Computed values

r2SCAN+D3(BJ) run on C₆H₁₀Br₂N₂Pt (space group P2₁/c, #14), 4 GPa (remark: doubtful: the cell isn't fully relaxed) finished: effective mass of electrons = 7.31 m_0